We ran HISS on O vacancy with added N near the amorphous HfO<sub>2</sub>/amorphous InGaZn<sub>4</sub>O<sub>7</sub> interface (depth in a-InGaZn<sub>4</sub>O<sub>7</sub> = 0.9 Å, relative to interface 2) (remark: one site in one model; a metastable level in HSE06; the glass itself may hold the carrier; the defect moves or rebonds away from this site; includes a wider rearrangement of the stack; the same calculation in HSE06 missed its lab check) and found that its transition level above valence band of amorphous InGaZn4O7 (+4/+3) is 3.13 eV.
When interstitial B near the interface of amorphous Al2O3 on amorphous InGaZn4O7 (1.2 Å into the amorphous InGaZn4O7 from interface 1, bonded to 3 O at charge +3, bonded to 3 O at charge +1) is calculated with r2SCAN (remark: one site in one model; one charge is only metastable; not converged with the cell's size; its depth differs with its charge; the same calculation in HSE06 missed its lab check), the transition level above valence band of amorphous InGaZn4O7 (+3/+2) is 3.76 eV.